Calculated properties

compound; symmetry; system; theory; remark; result; measured
Ta₈Au(0 0 1); I4/mmm, tetragonal; 5.1 Å thick film; GGA-PBEsol; -; work function 3.83 eV; -
Ti₄Co₅Ag; P4/mmm, tetragonal; -; GGA-PBEsol; -; lowest zone-center optical phonon frequency (negative if imaginary) 65.22 cm⁻¹; -
ZnIn₂S₂Se₂; P1, triclinic; I_Se defect (site 2 of 2), 1 out of 10; r2SCAN+D4; doubtful: it includes the strain energy of another functional's geometry; substitution energy 1.45 eV; -
Co₃Pt₂Pd₂Ni; P4̄m2, tetragonal; -; PBEsol+DMFT; -; "largest persistent d-electron local moment in the paramagnet 1.776 μB; largest instantaneous d-shell magnetic moment 1.968 μB"; -
r-TiAl₂(0 0 1); -; 18.1 Å thick film; WC; -; work function 4.30 eV; -
ordered In₁.₅Ga₁.₅Se₄; R3̄m, rhombohedral; neutral Ga_Se defect (next to 1 Ga and 3 In), 28-atom cell, chemical potentials of the pure elements; GGA-PBEsol; -; formation energy E_f 1.53 eV; -
Ba₃LaAg₄(1 1 0); P4/mmm, tetragonal; 8.3 Å thick film; HSE06 hybrid DFT; doubtful: it includes the strain energy of another functional's geometry; surface energy 0.48 J/m^2; -
CoIn₅(1 0 0); I4/mcm, tetragonal; 3.5 Å thick film; GGA-PBEsol; -; "mean nearest-neighbour distance 2.532 Å; distance between the top and bottom atomic planes of the slab 3.050 Å; minimum interatomic distance 2.512 Å"; -
CdHgTe2; P3m1; Au substituting for Hg (site 2 of 2), 1 in 8; B1WC; -; calculated highest occupied to lowest unoccupied eigenvalue gap 0.000 eV; -
Sc₂Pd₂Pb; P4/mbm, tetragonal; -; r2SCAN meta-GGA; -; electronic DOS in a window of about ±0.4 eV centered on the Fermi energy 0.526 states/eV per atom; -
TaNi₆Cu₅; P2/m, monoclinic; neutral Vac_Cu defect (next to 3 Cu, 8 Ni and 1 Ta), 24-atom cell, chemical potentials of the pure elements; PET-OMat-S (machine-learned potential); -; formation energy E_f 1.68 eV; -
CaCdV₂O₇; C2, monoclinic; -; r2SCAN+D3(BJ); -; CBM effective mass 2.13 mₑ; -
Li2PbGeSe4; I-42m; (100) surface, 10.3 Å film; optB86b-vdW; doubtful: it includes the strain energy of another functional's geometry; surface energy 0.49 J/m^2; -
TiS₂; C2/m, monoclinic; nanosheet, 2-layer slab; HSE06+D3(BJ); doubtful: this k-mesh is coarse for a metal; ionization potential 6.27 eV; -
α-cristobalite GeO₂(1 0 0); P4₁2₁2, tetragonal; 5.0 Å thick film; r2SCAN meta-GGA; -; calculated energy gap 4.32 eV; bulk GeO2 (rutile, P42/mnm): band gap = 4.68 eV
NiPd₅Fe₂; I4/mmm, tetragonal; -; GGA-PBEsol; -; magnetization M 1.12 Bohr magnetons per atom; -
AlO; I4/mmm, tetragonal; -; r2SCAN meta-GGA; -; "C11 198.9 GPa; C12 224.3 GPa; C13 64.73 GPa; C33 219.7 GPa; C44 52.11 GPa"; -
MnSnSe₄; P2/m, monoclinic; nanosheet, 3-layer slab; PBEsol+SOC; -; calculated energy gap 0.00 eV; -
TiPdGe; P31m, trigonal; Mn_Ti defect, 1 out of 9; r2SCAN meta-GGA; -; "electronic DOS in a window of about ±0.4 eV centered on the Fermi energy 0.585 states/eV per atom; spin polarization P close to the Fermi level 1.89 %; total spin moment ms of the cell 3.378 μB; largest single-site spin moment (m_max) 4.174 μB"; -
Mn₃Fe₄Co; Pmm2, orthorhombic; -; rev-vdW-DF2; doubtful; "electronic DOS in a window of about ±0.4 eV centered on the Fermi energy 1.240 states/eV per atom; spin polarization P close to the Fermi level 0.42 %; largest single-site spin moment (m_max) 0.757 μB"; -
δ-MoN; P63mc; Li substituting for Mo (site 1 of 2), 1 in 16; PET-OMAD-S (machine-learned potential); -; substitution energy -0.41 eV; -
PdAu₄Ag₄(0 0 1); I4/mmm, tetragonal; 4.0 Å thick film; HSE06 hybrid DFT; -; work function 4.78 eV; -
Ti₄Nb₄Mo₄CoCu₃; P4̄3m, cubic; -; HISS; -; magnetization M 0.13 Bohr magnetons per atom; -
CsKAl2Te4; C2; -; r2SCAN meta-GGA; -; formation energy -0.97 eV atom⁻¹; -